Q: What does r2SCAN+U give for Co₂CsO₄ (I4/mmm, No. 139)?
A: The volumetric mass density is 4.69 g/cm³ and the total DOS at the Fermi energy is 0.537 per eV per atom.

Q: What does r2SCAN give for KMn₂O₄ (P2₁/m, No. 11)?
A: The atomic volume is 13 Å^3/atom.

Q: What does r2SCAN give for Ni₅Si₄Sn (Cmc2₁, No. 36)?
A: The atomic volume is 13 Å^3/atom.

Q: What does PBE give for C₂CrLiN₄ (C2/c, No. 15)?
A: The largest local moment is 2.38 μB, the μ_0M is 0.00 T and the energy gain of the FM state over the most stable alternative spin configuration is -22 meV per magnetic atom.

Q: What does r2SCAN give for Ba₂CuF₂O₂ (I4/mmm, No. 139)?
A: The E_f is -2.9 eV/atom.

Q: What does r2SCANh give for Mg₂N₂Sr (P3̄m1, No. 164)?
A: The E_f is -0.9 eV/atom.

Task: estimate the r2SCAN linear response result for Sr2CrOsO6 (R-3) (transition: Curie).
Answer: Weiss temperature from linear-response exchange parameters -878 K and magnon bandwidth from linear-response theory 167 meV

Q: What does HSE06 give for N₂NaSb (R3̄m, No. 166)?
A: The theoretical smallest valence-to-conduction band separation at the same k-point is 3.15 eV.

Q: What does r2SCAN+rVV10 give for Ni3TeO6-type Mn₂O₆SbSc?
A: The atomic volume is 11 Å^3/atom.

Q: What does r2SCAN give for CuFe₃S₅ (Cc, No. 9)?
A: The theoretical VBM–CBM gap is 0.8 eV.

Q: What does r2SCAN+U give for F₂OV (I4₁, No. 80)?
A: The volumetric mass density is 2.68 g/cm³.
Measurements on F2OV (phase not stated) find a density of 3.396 g/cm³ (293 K, pycnometry).

Q: What does r2SCAN give for I₃Mg₂MnP (Pmm2, No. 25)?
A: The largest local moment is 3.91 μB and the μ_0M is 0.00 T.